Cs3IO(IO3)2 in P1 by r2SCAN+rVV10 -> volume 22.6 A^3/atom
vacancy-ordered double perovskite rubidium hexachlorozirconate by PBE -> density 2.75 g/cm^3, formation energy with respect to competing phases -98 meV/atom, cohesive energy 3.83 eV per atom; vs experiment: density = 2.94 g/cm³ (298 K)
NbNiAl in F-43m by PBE -> net spin moment 0.00 Bohr magnetons per atom
Au1 In1 Te2 in Ibam by HSE06 -> calculated direct gap E_g^dir 1.28 eV
K1 P1 Pt2 in P4/nmm by r2SCAN -> density 8.36 g/cm^3, cohesive energy 4.43 eV per atom, density of states at the Fermi energy 0.26 per eV per atom
KSbF6 (potassium antimony hexafluoride) in P-31c by HSE06 -> calculated VBM–CBM gap 7.92 eV
F3 Tl1 Zn1 in Pm-3m by HSE06 -> calculated direct gap E_g^dir 5.24 eV, density 7.54 g/cm^3, formation energy with respect to competing phases 2 meV/atom
MnGeO4 in P21/c by r2SCAN+U -> E_form -1.88 eV per atom
Be3 Os1 V3 in P6mm by r2SCAN -> E_form -0.26 eV per atom
Ag1 F6 In1 K2 in R-3 by r2SCAN -> calculated VBM–CBM gap 2.54 eV
As6 Ba3 Mn9 Sb2 in I4mm by r2SCAN+rVV10 -> density 5.83 g/cm^3, formation energy with respect to competing phases 35 meV/atom, cohesive energy 3.85 eV per atom, density of states at the Fermi energy 0.13 per eV per atom
Ag1 Cl6 Cs2 Mn1 in I4/mmm by PBE -> density 3.60 g/cm^3, formation energy with respect to competing phases -12 meV/atom, cohesive energy 3.03 eV per atom
NiGa2S4 (nickel thiogallate) in P-3m1 by PBE -> density 3.60 g/cm^3, formation energy with respect to competing phases 29 meV/atom, cohesive energy 3.74 eV per atom
Pr1 Rb1 Te4 in P4/nbm by PBE (remark: 4f levels left out) -> calculated VBM–CBM gap 0.20 eV
Au1 In1 S2 in R-3m by r2SCAN+rVV10 -> calculated VBM–CBM gap 1.31 eV
Li2ZnSiO4 (lithium zinc orthosilicate) in P-42m by r2SCAN -> density 3.54 g/cm^3, cohesive energy 5.04 eV per atom
C1 Fe2 O5 in Cc by PBE -> site magnetic moment (max.) 3.23 μB, saturation magnetization 0.00 T, ferromagnetic stabilization energy relative to the lowest competing magnetic order -548 meV per magnetic atom
Ni3Sn-type GdAl3 by r2SCAN -> shear modulus G 47 GPa, Young's modulus 115 GPa
Mn1 O5 Sr2 Tl1 in Ima2, element: Mn by PBEsol+U+V -> average linear-response Hubbard U 7.18 eV, average intersite interaction V with the ligands from linear-response theory 1.46 eV, fraction of d character at the top of the valence band in PBEsol+U+V 0.0 %
Li2SiO3 in C2/m by HSE06 -> E_form -2.56 eV per atom; vs experiment: Li2SiO3 (Cmc21): formation enthalpy = -2.8469 eV/atom (298 K)
Fe3 H1 Zn1 in Pm-3m by r2SCAN -> site magnetic moment (max.) 2.32 μB, saturation magnetization 1.69 T, absolute value of the spin polarization at E_F 53 %, ferromagnetic stabilization energy relative to the lowest competing magnetic order 164 meV per magnetic atom
Ac1 Fe2 O6 Tb1 in Pmc21 by r2SCAN+U (remark: 4f levels left out) -> calculated VBM–CBM gap 2.71 eV
Al1 B4 Li1 in P6/mmm by PBE -> density 2.46 g/cm^3, formation energy with respect to competing phases 66 meV/atom, cohesive energy 5.13 eV per atom, density of states at the Fermi energy 0.20 per eV per atom
Cs3BO3 in P63/m by HSE06 -> calculated VBM–CBM gap 3.08 eV
Cr5 Rb1 S8 in C2/m by r2SCAN -> net spin moment 0.00 Bohr magnetons per atom
Co2 O5 Pt1 in C2/c by r2SCAN -> net spin moment 0.00 Bohr magnetons per atom
tau-MnAl in P4/mmm by r2SCAN with spin-orbit coupling in second variation -> r2SCAN m_orb at the site with the largest local moment 0.007 μB
Cl5 Rb1 Tl4 in R-3m by HSE06 -> calculated direct gap E_g^dir 3.46 eV
As3 Co3 Mn2 V1 in Imm2 by r2SCAN -> density 7.39 g/cm^3, formation energy with respect to competing phases 26 meV/atom, cohesive energy 4.12 eV per atom, density of states at the Fermi energy 0.31 per eV per atom
Zr3Pd2CuAl3 in P-62m by r2SCAN -> net spin moment 0.00 Bohr magnetons per atom
gillespite (BaFeSi4O10) by r2SCAN+U -> E_form -3.00 eV per atom
Cu2 O11 V4 in C2/m by r2SCAN+rVV10 -> density 4.60 g/cm^3, formation energy with respect to competing phases 35 meV/atom, cohesive energy 5.65 eV per atom, density of states at the Fermi energy 0.07 per eV per atom